r²SCAN+rVV10 run on hexagonal Er(0001) grown on hexagonal TaSi2(0001) finished: work of separation = 3.55 J/m², shortest distance across = 2.65 Å, contact potential = -0.90 eV
r²SCAN+rVV10 run on TiC(001)/In(101) interface finished: work of separation = 1.75 J/m², work of adhesion (at most twice the metal's surface energy) = 1.03 J/m², contact angle = 0 degrees, spacing = 2.34 Å
r²SCAN+rVV10 with HSE06 band edges run on cubic AlSb(110)/cubic CuI(110) heterostructure (remark: not checked against measurements) finished: valence offset (film less substrate) = 0.76 eV, conduction offset (film less substrate) = -0.24 eV
r²SCAN+rVV10 run on Sn-terminated SrSnO3(010)/Pd(111) interface (remark: this method failed a lab check: a work of adhesion's change between two substrates) finished: work of separation = 1.81 J/m², work of adhesion (at most twice the metal's surface energy) = 1.81 J/m², contact angle = 92 degrees